Crystal, Symmetry, Case, Functional, Remark, Result
La3CdO4, Pm-3m, -, HSE06, -, DOS within ~0.4 eV of E_F 0.294 states/eV per atom
Au4In10Bi, P-1, "neutral B interstitial (B_i), supercell of 30 atoms", HSE06, -, DOS within ~0.4 eV of E_F 0.314 states/eV per atom
TaMo3Se6Te2, P-6m2, -, r2SCAN, -, DOS within ~0.4 eV of E_F 0.263 states/eV per atom
AgAl6, R-3m, "Cd on the Ag site (Cd_Ag), sublattice concentration 1/4", SOGGA, -, DOS within ~0.4 eV of E_F 0.350 states/eV per atom
FeSi-type PtAl, -, "Mo on the Al site (Mo_Al), sublattice concentration 1/16", PBEsol, -, DOS within ~0.4 eV of E_F 0.323 states/eV per atom; spin polarisation in the vicinity of the Fermi level 3.64 %; maximum site-projected spin moment 0.186 Bohr magnetons
B2 TiCo, -, -, r2SCAN, -, DOS within ~0.4 eV of E_F 0.646 states/eV per atom; spin polarisation in the vicinity of the Fermi level 63.65 %; maximum site-projected spin moment 1.382 Bohr magnetons
LaYPS, R3m, "Te substituting for S, 1 in 7", LDA, -, DOS within ~0.4 eV of E_F 0.373 states/eV per atom
Hf4NiSi, I422, "Pt substituting for Ni, 1 in 4", r2SCAN, "doubtful: the average over energy may be far from the value at the Fermi level itself, and can even change the other way", DOS within ~0.4 eV of E_F 0.973 states/eV per atom
Y4Co4Ga, C2/m, "neutral Y vacancy (V_Y) (14-fold site), supercell of 27 atoms", HSE06, -, DOS within ~0.4 eV of E_F 0.460 states/eV per atom; spin polarisation in the vicinity of the Fermi level 4.47 %; total spin moment per cell 12.13 Bohr magnetons; maximum site-projected spin moment 1.726 Bohr magnetons
C11b Cr2Al, -, "Ni on the Cr site (Ni_Cr), sublattice concentration 1/18", SCAN+rVV10, -, DOS within ~0.4 eV of E_F 0.647 states/eV per atom
Y2IrPd3Ga4, P-4m2, -, r2SCAN, -, DOS within ~0.4 eV of E_F 0.504 states/eV per atom
D024 TiPd3, -, "Hf on the Ti site (Hf_Ti) (site 1 of 2), sublattice concentration 1/12", HSE06, -, DOS within ~0.4 eV of E_F 0.264 states/eV per atom
gamma-molybdenum monocarbide, P-6m2, "In on the Mo site (In_Mo), sublattice concentration 1/18", r2SCAN+SOC, -, DOS within ~0.4 eV of E_F 0.275 states/eV per atom
Ta3MoC2, P3m1, "Si on the C site (Si_C) (next to 3 Mo and 3 Ta), sublattice concentration 1/8", r2SCAN, -, DOS within ~0.4 eV of E_F 0.361 states/eV per atom
Zr4N3, P-1, "Hf on the Zr site (Hf_Zr) (5-fold site), sublattice concentration 1/16", optPBE-vdW, -, DOS within ~0.4 eV of E_F 0.388 states/eV per atom
MnCoSn4, C2/m, "Fe on the Co site (Fe_Co), sublattice concentration 1/4", PBEsol, doubtful, DOS within ~0.4 eV of E_F 0.576 states/eV per atom; spin polarisation in the vicinity of the Fermi level 2.35 %; total spin moment per cell 0.155 Bohr magnetons; maximum site-projected spin moment 3.361 Bohr magnetons